Simulation summary

With r²SCAN, we obtain for interstitial F in amorphous In-Ga-Zn oxide (In:Ga:Zn = 10:1:1) (charge -1, as a fluoride ion, with F bonded to In at 2.14 Å, In at 2.17 Å) (remark: a learned potential made the glass) a highest harmonic LVM wavenumber of the defect in a rigid host of 367 cm-1 and a Bader charge on that F atom of -0.79 e. Calculations on a C atom (in C7H13HfN2; bonded to H, 2 C and Hf; one of 5 alike) of the adsorbed product of the step N-Hf(C5H5)(NMe2)2* + NH3 → N-Hf(C5H5)(NH2)(NMe2)* + HNMe2 (earlier: HfCp(NMe2)3 binds at N-H and loses NMe2 as HNMe2) on β-Si₃N₄(0001) (6.0 NH₂/nm², 6.0 NH/nm²) (adsorbed at an areal density of 0.67/nm²) with PBEsol ΔSCF on r²SCAN+rVV10 geometries (remark: its lab check passed, but had no case like this; the product may have lower forms) yield a C 1s core ionization energy (relative to the vacuum level of the surface with no adsorbate, calibrated using one experimental peak) of 289.01 eV. Calculations on the nearest metal to an H on metal at interstitial H (charge -1) in amorphous oxide with a metal composition of In:Ga:Zn = 4:1:1 with HSE06 on r²SCAN geometries (remark: such values missed their lab check; a learned potential made the glass; some sites include a lasting rearrangement of the glass; most sites probably have a lower form) yield a mean absolute ⁶⁷Zn quadrupolar coupling constant C_Q over 5 sites where that atom is Zn of 22.7 MHz, a smallest absolute ⁶⁷Zn NQCC (C_Q) of 5 sites with Zn in that position of 18.1 MHz, a greatest magnitude of C_Q = e²qQ/h for ⁶⁷Zn among 5 sites where the species is Zn of 32.2 MHz and a 1σ width of the distribution of zinc-67 quadrupolar coupling (C_Q) magnitudes over 5 Zn sites of 5.8 MHz. Calculations on interstitial Os (Osᵢ) in c-silicon (lowest-energy configuration for each charge state) with HSE yield a principal value of the isotropic elastic dipole tensor, P, for q = +2 and EF = E_VBM (positive = expansive) of 1.4 eV. With r²SCAN, we obtain for NbPdSi (Pnma) (relaxed using the r2SCAN functional, b the shortest axis and c the longest) an average Fermi velocity of 3.04 ×10⁵ m/s. Calculations on one added water molecule (whole or as two hydroxyls) in amorphous Ga-Zn oxide (Ga:Zn = 1:1) (at a site beside a void where it rests at charge 0 as two hydroxyls, with O bonded to Zn at 2.10 Å, Zn at 2.16 Å, Ga at 2.16 Å, and O bonded to Ga at 1.88 Å, Zn at 2.17 Å, Zn at 2.44 Å, Fermi level at the conduction band minimum, against water vapour) with HISS (remark: a learned potential made the glass; not checked against measurements, and a related check on crystals missed; without dispersion; one site in one model) yield an energy required to form the defect in charge state 0 of -0.95 eV. Calculations on interstitial Ar in ZrSiO4 (I41/amd) with DD-RSH-CAM (remark: the carriers may be the host's own; a lower state may be missing; the guest may have taken a host atom's site; this method missed its lab check) yield a (0/+2) transition level above the valence band of 2.82 eV and a (0/+2) transition level below the conduction band of 5.15 eV. Calculations on a near-interface O vacancy in the nitrided SiO₂/4H-SiC system on the polar (0001) and (000-1) faces (in a-SiO₂ at a distance of 3.9 Å from interface 1, where the 4H-SiC (0001) Si face meets nitrided SiO₂, position coordinated to 2 Si) with HISS (remark: one site in one model; one charge is only metastable; the same calculation in HSE06 missed its lab check) yield a Fermi level above the 4H-SiC VBM at which charge states 0 and -1 have equal formation energy of 3.80 eV. Calculations on an O atom (neighbours Zn at 1.98 Å (which has 5 O), Zn at 2.12 Å (4 O), In at 2.14 Å (6 O), In at 2.23 Å (5 O); 3.48 Å from the defect) at an O vacancy holding one H (charge +1; as H on metal; the missing O was bonded to 2 In and 1 Zn; nearest metals In at 1.8 Å, Zn at 1.9 Å, In at 2.1 Å, In at 3.3 Å and Zn at 3.4 Å) in amorphous oxide with a metal composition of In:Ga:Zn = 3:1:1 with LAK ΔSCF on r²SCAN geometries (remark: not checked against measurements; a learned potential made the glass; includes a lasting rearrangement of the glass; without the cell's charged background, about 0.2 eV higher per unit of positive charge) yield a ΔEB(O 1s) with respect to the pristine-film O average of -0.01 eV. With harmonic transition-state theory on rev-vdW-DF2, we obtain for the reaction Cu(C2H5)* + H* → Cu* + C2H6* on Al-terminated θ-CuAl2(001) (remark: this method missed its lab check on barriers; the surface itself rearranges) a log10 of the backward rate constant in site⁻¹ s⁻¹ at 300 °C and unit coverages of 3.4. Calculations on the bcc Mo Σ3 (112)[11̄0] coherent twin boundary with Mg at the boundary (substituted for Mo, areal solute concentration 2.74 atoms/nm²) with LAK + Landauer transport (remark: the same calculation in r2SCAN missed its lab check on pure metals' clean boundaries; the solute hardly binds there; the solute's site lies off the boundary plane; may not be converged) yield an added area-specific resistance vs. the undoped boundary of 0.191 fΩ m², a RA product of 0.868 fΩ m², a mean reflection coefficient for electrons of 50.0 % and a Landauer–Büttiker conductance per unit area of 0.5763 ×10¹⁵ S/m². Calculations on Al(C₂H₅)₂(CH₃O)(ads) → Al(C₂H₅)₂(ads) + CH₃O(ads) on Al₃Ta(110) with Al termination with r²SCAN+rVV10//rev-vdW-DF2 (remark: the same calculation in rev-vdW-DF2 missed its lab check; the top lies below the separated reactants or products) yield an activation energy (Ea) relative to the adsorbed reactant state of 0.51 eV and a TS energy vs. gas-phase reactant of -1.87 eV.